Calculated properties

AM05 run on MnCoNi10 (C2/m) (remark: doubtful: it includes the strain energy of another functional's geometry) finished: formation energy referenced to the Cmmm phases of MnNi5 and CoNi5 = -3.109 meV atom⁻¹